KBaBO3 in C2/m | r²SCAN | density ρ 4.219 g/cm3 | average nearest-neighbor distance 1.810 Å | cell parameter a 9.839 Å | lattice parameter b 5.835 Å | cell length c 6.600 Å | interaxial angle β in the conventional cell 102.2 degrees
NbTiMn4 in F-43m | PBEsol | total magnetic moment per atom 0.33 μB per atom
CsRb₂At₃ in P3̄m1, (0001) in-plane biaxial strain of +1% | PBEsol | volume 54.8 Å3/atom
CaMgS₂ in Cmcm | HSE06 (remark: doubtful: it includes the strain energy of another functional's geometry) | relative total energy (R3̄m phase taken as zero) 63.95 meV per atom
rubidium hexafluoroantimonate (RbSbF₆) in R3̄ | BLYP (remark: doubtful: it relaxed to a cell whose proportions differ from the given one's by over 8%) | ΔEf -2.46 eV per atom
CaAl2C2 in P-3m1 | MACE-MPA-0 (machine-learned potential) | VRH shear modulus G 83.05 GPa | VRH Young's modulus 203.5 GPa | elastic stiffness coefficient c11 270.3 GPa | elastic stiffness coefficient c12 87.56 GPa | elastic stiffness coefficient c13 49.41 GPa | elastic stiffness coefficient c33 213.7 GPa
magnesium hydride (MgH₂) in Fm3̄m | PBEsol | aggregate shear-wave velocity VS 3.578 km s⁻¹ | ΘD (elastic) 580.7 K
Al₂SSe₂ in Cm | r²SCAN | density ρ 3.367 g/cm3 | average nearest-neighbor distance 2.326 Å | cell parameter a 12.72 Å | lattice parameter b 3.770 Å | cell length c 5.535 Å | interaxial angle β in the conventional cell 115.0 degrees